r²SCAN predicts that AsPO4 (Cmcm) has a ρ_calc of 3.548 g/cm3, a ⟨d_NN⟩ of 1.598 Å, an a-axis length of 6.608 Å, a unit-cell edge length b of 6.421 Å, a length of lattice vector c of 7.497 Å and a mean distance d_avg of the 8 nearest atoms from the As site of 2.391 Å.